First-principles data

PET-OMAD-S (machine-learned potential) gives MoSi2(001) surface (Pnma, orthorhombic) (12.5 Å thick film) a surface energy of 2.71 J/m2.
r2SCAN gives TaNbC2(101) surface (I4_1/amd, tetragonal) (4.0 Å thick film) a surface energy of 2.38 J/m2.
PBEsol predicts that ScPd4Au(100) surface (Cmmm, orthorhombic) (6.0 Å thick film) has a surface energy of 1.83 J/m2.
PET-OMat-S (machine-learned potential) predicts that Co3Zn(11-20) surface (P-6m2, hexagonal) (5.0 Å thick film) has a surface energy of 1.98 J/m2.
optB88-vdW gives Pt3Cu4(001) surface (I4/mmm, tetragonal) (12.1 Å thick film) (remark: doubtful: it includes the strain energy of another functional's geometry) a surface energy of 2.04 J/m2.
PBEsol predicts that Cs2ThI6(0001) surface (P-3m1, trigonal) (20.5 Å thick film) has a surface energy of 0.04 J/m2.
HSE06 predicts that GaSiO3(11-20) surface (P-31m, trigonal) (7.0 Å thick film) has a surface energy of 1.18 J/m2.
r2SCAN predicts that Zr3Ni2Si4(110) surface (C2/m, monoclinic) (10.8 Å thick film) has a surface energy of 1.92 J/m2.